{"formula": "HfF4 on the Co(0001) surface covered by one monolayer of H occupying fcc threefold hollows", "case": "not dissociated, surface concentration 1.19E14 cm-2", "xc": "vdW-DF2", "remark": "not checked against measurements", "adsorption energy (negative if bound) [eV]": -0.31}
{"formula": "cyclo[C(CH2CH3)CH2CH2CH2CH] on the Ni termination of δ-Ni2Si(100) (cell axes b < a < c)", "xc": "rev-vdW-DF2", "remark": "this method missed its lab check", "adsorption energy (negative if bound) [eV]": -1.64, "formation energy (against CH4(g) and H2(g)) [eV]": 4.24}
{"formula": "GaEt3 adsorbed on hydroxylated monoclinic HfO2(-111), with 2.3 terminal OH, 2.3 bridging OH and 2.3 H2O per nm²", "case": "not dissociated, surface concentration 0.76E14 cm-2", "xc": "ωB97M-V//r2SCAN+rVV10", "remark": "not checked against measurements; a bond of the surface opens", "adsorption energy (negative if bound) [eV]": -1.28}
{"formula": "NEt3 adsorbed on bare Mo(110)", "case": "coverage 0.89 per nm², intact", "xc": "vdW-DF2", "remark": "the same calculation in r2SCAN+rVV10 missed its lab check", "adsorption energy (negative if bound) [eV]": -0.67}
{"formula": "N2H4 adsorbed on bare Cu2O(111)", "case": "coverage 0.81 per nm², intact", "xc": "HSE06-D3//r2SCAN+rVV10", "adsorption energy (negative if bound) [eV]": -1.81}
{"formula": "atomic Br adsorbed on N/Ti-terminated TiN(100)", "xc": "rev-vdW-DF2", "remark": "this method missed its lab check", "adsorption energy (negative if bound) [eV]": -3.48, "formation energy (against HBr(g) and H2(g)) [eV]": -1.80}
{"formula": "AlCl3 on defective single-layer MoS2 (unsupported), with 1 in 16 S sites of the top S layer vacant", "case": "not dissociated, surface concentration 0.72E14 cm-2", "xc": "rev-vdW-DF2//r2SCAN+rVV10", "remark": "not checked against measurements; counts from the monomer, though the vapour can be largely dimers", "adsorption energy (negative if bound) [eV]": -0.79}
{"formula": "Mo(CO)6 adsorbed on Si(110)-(1×1)-H with monolayer H termination of the top Si atoms", "case": "not dissociated, surface concentration 0.80E14 cm-2", "xc": "rev-vdW-DF2//r2SCAN+rVV10", "remark": "not checked against measurements", "adsorption energy (negative if bound) [eV]": -0.30}
{"formula": "SiMe3(NHSiMe3) adsorbed on bare amorphous InGaZnO4", "case": "not dissociated, surface concentration 0.86E14 cm-2", "xc": "RPBE-D3//r2SCAN+rVV10", "remark": "not checked against measurements; one small patch, and a learned potential made the glass; a bond of the surface opens", "adsorption energy (negative if bound) [eV]": -2.11}
{"formula": "CH3N(CH3)CHCH2/NiAl(110) with mixed Al/Ni termination", "xc": "optB88-vdW//rev-vdW-DF2", "remark": "the same calculation in rev-vdW-DF2 missed its lab check", "adsorption energy (negative if bound) [eV]": -0.91, "formation energy (against CH4(g), NH3(g) and H2(g)) [eV]": 3.46}
{"formula": "H2O on the (111) surface of iridium precovered with 5.8 oxygen atoms per nm²", "case": "surface cell area 1.03 nm²", "xc": "optB88-vdW//rev-vdW-DF2", "remark": "the same calculation in rev-vdW-DF2 missed its lab check on clean surfaces", "adsorption energy (negative if bound) [eV]": -0.80, "change in adsorption energy from the clean surface (positive if weaker) [eV]": -0.27}
{"formula": "Hf(OtBu)4 adsorbed on amorphous Si3N4 with 4.3 NH2 and 4.3 NH per nm²", "case": "coverage 0.43 per nm², intact", "xc": "rev-vdW-DF2//r2SCAN+rVV10", "remark": "not checked against measurements; one small patch, and a learned potential made the glass; the surface is metastable, as it has a lower form", "adsorption energy (negative if bound) [eV]": -0.91}
{"formula": "SiMe2(NMe2)2 adsorbed on Si0.5Ge0.5(100)-(2×1), with one H on each dimer atom", "case": "not dissociated, surface concentration 0.82E14 cm-2", "xc": "RPBE-D3//r2SCAN+rVV10", "remark": "not checked against measurements; one random arrangement of the alloy", "adsorption energy (negative if bound) [eV]": -0.52}
{"formula": "AlMe2Cl adsorbed on Ge(100)-(2×1), with one OH and one H on each dimer, and every OH on the same side of the row", "case": "coverage 0.78 per nm², intact", "xc": "HSE06-D3//r2SCAN+rVV10", "remark": "not checked against measurements; counts from the monomer, though the vapour can be largely dimers", "adsorption energy (negative if bound) [eV]": -1.94}
{"formula": "CH3 adsorbed on α-cristobalite SiO2(101) with 4.9 single silanols per nm²", "case": "coverage 0.61 per nm², intact", "xc": "r2SCAN+rVV10", "remark": "this method missed its lab check", "adsorption energy (negative if bound) [eV]": -0.23}
{"formula": "C2H6 adsorbate on the Si termination of hexagonal MoSi2(10-11)", "xc": "optB88-vdW//rev-vdW-DF2", "remark": "the same calculation in rev-vdW-DF2 missed its lab check", "adsorption energy (negative if bound) [eV]": -0.31, "formation energy (against CH4(g) and H2(g)) [eV]": 0.41}
{"formula": "methanol on the bare GaN(10-10) surface", "case": "not dissociated, surface concentration 1.01E14 cm-2", "xc": "r2SCAN+rVV10", "remark": "not checked against measurements; at best metastable, as a reacted form is lower in r2SCAN+rVV10", "adsorption energy (negative if bound) [eV]": -1.24}
{"formula": "SiO adsorbed on Si-terminated PtSi(011) (axes b < a < c)", "xc": "r2SCAN+rVV10//rev-vdW-DF2", "remark": "the same calculation in rev-vdW-DF2 missed its lab check", "adsorption energy (negative if bound) [eV]": -2.98, "formation energy (against H2O(g), SiH4(g) and H2(g)) [eV]": -1.22}
{"formula": "H2 on Ni(111)", "xc": "optB88-vdW//rev-vdW-DF2", "remark": "the same calculation in rev-vdW-DF2 missed its lab check", "adsorption energy (negative if bound) [eV]": -0.20}
{"formula": "BCl3 adsorbed on bare monoclinic ZrO2(-111)", "case": "coverage 0.75 per nm², intact", "xc": "rev-vdW-DF2//r2SCAN+rVV10", "remark": "not checked against measurements", "adsorption energy (negative if bound) [eV]": -2.53}
{"formula": "SiBr4 adsorbed at the bare (101) facet of anatase-phase TiO2", "case": "not dissociated, surface concentration 0.86E14 cm-2", "xc": "rev-vdW-DF2//r2SCAN+rVV10", "remark": "not checked against measurements; at best metastable, as a reacted form is lower in r2SCAN+rVV10", "adsorption energy (negative if bound) [eV]": -0.84}
{"formula": "N2O on Rh(111)", "xc": "optB88-vdW//rev-vdW-DF2", "remark": "the same calculation in rev-vdW-DF2 missed its lab check", "adsorption energy (negative if bound) [eV]": -0.57, "formation energy (against NH3(g), H2O(g) and H2(g)) [eV]": 3.72}
{"formula": "RuO2 on the (0001) surface of ruthenium precovered with 5.9 nitrogen atoms per nm²", "case": "surface cell area 1.02 nm²", "xc": "optB88-vdW//rev-vdW-DF2", "remark": "the same calculation in rev-vdW-DF2 missed its lab check on clean surfaces", "adsorption energy (negative if bound) [eV]": -3.99, "change in adsorption energy from the clean surface (positive if weaker) [eV]": 0.97}
{"formula": "hydroxylated α-Al2O3(0001) (15.3 bridging OH per nm²) with adsorbed ReF6", "case": "not dissociated, surface concentration 0.73E14 cm-2", "xc": "ωB97M-V//r2SCAN+rVV10", "remark": "not checked against measurements; a bond of the surface opens", "adsorption energy (negative if bound) [eV]": -1.21}
{"formula": "NH2/monolayer WS2, freestanding", "case": "not dissociated, surface concentration 0.72E14 cm-2", "xc": "rev-vdW-DF2//r2SCAN+rVV10", "remark": "not checked against measurements", "adsorption energy (negative if bound) [eV]": -0.21}
{"formula": "COS on unpassivated, bare Cu(111)", "case": "not dissociated, surface concentration 1.14E14 cm-2", "xc": "rev-vdW-DF2", "remark": "the same calculation in r2SCAN+rVV10 missed its lab check; at best metastable, as a reacted form is lower in r2SCAN+rVV10", "adsorption energy (negative if bound) [eV]": -0.28}
{"formula": "atomic Cl on the bare (110) face of rutile SnO2", "case": "coverage of 0.78 × 10¹⁴ cm⁻²", "xc": "rev-vdW-DF2//r2SCAN+rVV10", "remark": "not checked against measurements; depends on the slab's thickness", "adsorption energy (negative if bound) [eV]": -1.62, "adsorption energy (against half a free Cl2 molecule) [eV]": -0.20}
{"formula": "atomic H adsorbed on 4H-SiC(000-1), with one H on each top C atom", "case": "coverage of 1.02 × 10¹⁴ cm⁻²", "xc": "rev-vdW-DF2//r2SCAN+rVV10", "remark": "not checked against measurements", "adsorption energy (negative if bound) [eV]": -0.09, "adsorption energy (against half a free H2 molecule) [eV]": 2.34}
{"formula": "CH2C(NH2)NH2/NiSi(111) with mixed Ni/Si termination", "xc": "RPBE//rev-vdW-DF2", "remark": "the same calculation in rev-vdW-DF2 missed its lab check", "adsorption energy (negative if bound) [eV]": -1.13, "formation energy (against CH4(g), NH3(g) and H2(g)) [eV]": 2.49}
{"formula": "Cl2/MgO(100) adsorption system with a bare substrate", "case": "not dissociated, surface concentration 0.71E14 cm-2", "xc": "r2SCAN+rVV10", "remark": "not checked against measurements", "adsorption energy (negative if bound) [eV]": -0.75}
{"formula": "H2S on clean hexagonal La2O3(0001)", "case": "not dissociated, surface concentration 0.83E14 cm-2", "xc": "rev-vdW-DF2//r2SCAN+rVV10", "remark": "not checked against measurements; at best metastable, as a reacted form is lower in r2SCAN+rVV10", "adsorption energy (negative if bound) [eV]": -0.37}
{"formula": "O2/CoSi2(110) with mixed Co/Si termination", "xc": "optB88-vdW//rev-vdW-DF2", "remark": "the same calculation in rev-vdW-DF2 missed its lab check", "adsorption energy (negative if bound) [eV]": -3.17, "formation energy (against H2O(g) and H2(g)) [eV]": 1.60}